formula & symmetry & case & functional & remark & result \\
\hline
B1 CdO & - & (001) slab, t_film = 12.0 Å & DFT (PBE) & doubtful & work function φ 4.93 eV \\
PtNiTi₂Si₂ & P4̄m2, tetragonal & - & DFT (PBE) & - & mass per unit volume 7.111 g/cm³; average nearest-neighbor distance ⟨dNN⟩ 2.450 angstrom; avg. distance from Ni to its 8 NNs 2.441 angstrom; avg. distance from Pt to its 8 NNs 2.535 angstrom \\
LiPt & - & (11-20) film, about 8 Å thick & DFT (PBE) & - & mean density of states in a window of roughly ±0.2 eV centred on EF 0.533 states/eV per atom \\
AlIn₂PAs₂ & Cm, monoclinic & (010) slab, t_film = 4.1 Å & PBE+D3(BJ) & - & VBM depth below vacuum 5.32 eV \\
Cs₂O & R3̄m, rhombohedral & (112̄0) slab, t_film = 6.4 Å & hybrid DFT (HSE06) & - & VBM depth below vacuum 2.85 eV \\
AlZr₂ & I4/mcm, tetragonal & (101) slab, t_film = 16.9 Å & DFT (r2SCAN) & - & work function φ 3.62 eV \\
WSSe & R3m, rhombohedral & isolated sheet, 2 monolayers & HSE06@PBE & doubtful & conduction band minimum below the vacuum level 2.97 eV \\
TaSi2C3 & P3m1 & (11-20) surface, 9.5 Å film & DFT (PBEsol) & - & work function φ 4.23 eV \\
MgLi₂ & Cmcm, orthorhombic & neutral magnesium-site vacancy (VMg), 36 atoms per supercell & DFT (PBE) & - & mean density of states in a window of roughly ±0.4 eV centred on EF 0.487 states/eV per atom \\
TiAl2 & Cmmm & (010) surface, 18.2 Å film & DFT (r2SCAN) & - & mean density of states in a window of roughly ±0.2 eV centred on EF 0.437 states/eV per atom \\
rock-salt ZrN & Fm-3m & neutral Zr vacancy, 54-atom cell, N-rich & DFT-LDA & doubtful: it includes the strain energy of another functional's geometry & defect formation energy -0.45 eV \\
Y4P2S3 & P-6m2 & - & DFT-LDA & - & unit-cell parameter a 8.051 angstrom; c 3.745 angstrom \\